r2SCAN gives CsNi2F6 (Fd-3m) a Curie point Tc of 230 K, a molecular-field ordering temperature of 312 K, a Curie-Weiss temperature θCW of 312 K, a spin wave (SW) bandwidth WSW of 152 meV, a spin-wave stiffness constant D of 333 meV Å² and an exchange stiffness of 3.1 pJ/m.
r2SCAN gives the 193Ir Mössbauer spectrum of MnRuIrSi (F-43m) a (Vxx − Vyy)/Vzz at the Ir site of 0.00.